DFT results

bare Si(100), with buckled dimers (p(2×2)) versus amorphous Si2N2O with 1.7 NH2, 3.4 OH and 3.4 NH per nm², initial uptake of GeCl4 with no inhibitor, precursor partial pressure 10 Pa; transition-state theory on r2SCAN+rVV10 (no better than guessing on published processes) (remark: this method missed its lab check on sticking probabilities; first steps on ideal surfaces, not a film's selectivity; one patch of a glass that a learned potential made; the slab has a lower form; this approach missed its lab check on selectivity; uptake on bare Si may be too low); log10 of the uptake rate on bare Si over that on Si2N2O (400 °C): 3.8; log10 of the uptake rate on bare Si over that on Si2N2O (500 °C): 3.5; log10 of the uptake rate on bare Si over that on Si2N2O (600 °C): 3.3